DFT results

According to PBEsol+DMFT, C4Hf2SnTi (space group P3m1, no. 156) has a calculated VBM–CBM gap of 0.95 eV. At the r2SCAN+SOC level, Br6RbScSn (space group P312, no. 149) shows an E_form of -1.72 eV atom⁻¹. According to r2SCAN+D3(BJ), In2Sb2S3Te3 (space group R-3m) (on the lattice of Bi2Sb2S3Te3) (remark: without LO-TO splitting) has a highest Γ-point phonon frequency of 231 cm⁻¹. According to r2SCAN-L, B2NP (space group I-42d, no. 122) (uniaxial strain ε = -2% along [100]) has a strain energy per atom of 5.034 meV per atom and a tension-positive uniaxial stress of -9.018 GPa.